{"compound": "HfF4(100) surface", "system": "ligand transfer F* + AlCl(CH3)2 → Cl* + AlF(CH3)2, which hands Cl to a top Hf atom (originally bonded to 6 F), 1.52 nm² cell", "method": "r²SCAN+rVV10", "r(Cl-Hf) at the TS, bond formed [angstrom]": 2.42, "r(Al-F) at the TS, bond formed [angstrom]": 1.81, "interatomic Al-Cl distance in the activated complex (bond cleaved by the reaction) [angstrom]": 2.73, "interatomic F-Hf distance in the activated complex (bond cleaved by the reaction) [angstrom]": 2.12, "ω_imag at the TS, lower bound on its absolute value [cm^-1]": 114}